Calculated properties

crystal; symmetry; system; theory; remark; result
ScIrSi3; I4mm; (100) surface, 6.1 Å film; PBEsol; -; electron work function 4.5 eV
SnSi2N4; P21/m, monoclinic; -; AM05; -; "theoretical widest DOS gap near the Fermi level EF 2.268 eV; theoretical occupied-unoccupied gap 2.268 eV"
ThCl4; I41/amd; (110) surface, 17.9 Å film; r2SCAN+D3(BJ)-ATM; -; ionization energy 8.5 eV
Ge5Si2C5; Pm, monoclinic; -; SCAN; -; density of electronic states g(E) within roughly 0.4 eV on either side of the Fermi level 0.076 states/eV per atom
MoSeS; C2/m; sheet, 1 layer; optB86b-vdW; -; hole conductivity effective mass (directional harmonic mean) 0.630 m_0
ordered AlAs0.75Sb0.25; Cm, monoclinic; neutral Al vacancy (V_Al) (site 2 of 4), biaxial ε∥ = +1.2%, (10-10) plane in the ordered lattice's basis, cell size 32 atoms; PBEsol; doubtful: the moment doesn't fit the electron count, so bands are partly filled on this k-mesh; "net μ_spin per cell 0.801 μB; largest on-site spin moment 0.152 μB"
hafnium germanate (HfGeO4); Cmmm, orthorhombic; (1 0 0) surface, 13.1 Å thin film; PBEsol; -; ionization energy 7.9 eV
TiNbBa2O6; P4/mmm, tetragonal; substitutional Sb on the Ti site (Sb_Ti), 1/4 substitution; PBEsol; -; substitution energy E_sub 6.4 eV
(0 1 0) NiCoSi2 surface; Pmc21, orthorhombic; 17.2 Å thin film; r2SCAN; -; density of electronic states g(E) within roughly 0.2 eV on either side of the Fermi level 0.357 states/eV per atom
(0 1 0) ZnCuS2 surface; Pmc21, orthorhombic; 6.5 Å thin film; PBE; -; surface energy per unit area 0.4 J/m^2
Mg3Zn3S5Se; P3m1; Sb substituting for Zn (site 1 of 3), 1 in 12; PBEsol; -; "lattice constant a 3.957 Å; lattice parameter c 19.41 Å; mean distance between the dopant and its 4 nearest neighbours 2.704 Å; atomic volume change ΔΩ/Ω0 2.509 %"
cubic double perovskite barium zinc tungstate; -; neutral Ba vacancy (V_Ba), 40 atoms/cell; r2SCAN; -; "net μ_spin per cell 2.001 μB; largest on-site spin moment 0.107 μB"
(0001) beta-trisilicon tetranitride surface; -; 7.3 Å thin film; HSE06; -; ionization energy 6.6 eV
(0 0 1) FeSi-type SnRh surface; -; 10.2 Å thin film; rSCAN; -; density of electronic states g(E) within roughly 0.2 eV on either side of the Fermi level 0.494 states/eV per atom
MnLiF3; P6322, hexagonal; -; PBE+U; not the ground state; largest on-site spin moment 4.729 μB
SnGeCr2Te6; -; sheet; PBE; doubtful: the cell and its end members may not have kept one structure; mixing energy relative to isostructural GeCrTe3 and SnCrTe3 sheets 3.699 meV/atom